crystal & case & method & remark & C_Q (e²qQ/h) of ⁷¹Ga [MHz] \\
\hline
am-InGaZnO$_{4}$ & Ga atom (bonded to 5 O; to 6 O without the defect; 2.54 Å from the defect) at an O vacancy (charge +2; the missing O was bonded to 1 In, 2 Ga and 1 Zn; nearest metals Ga at 2.3 Å, In at 2.4 Å, Ga at 2.5 Å, Ga at 2.8 Å and Zn at 2.9 Å) & LAK on r2SCAN geometries & such values missed their lab check; a learned potential made the glass & 12.9 \\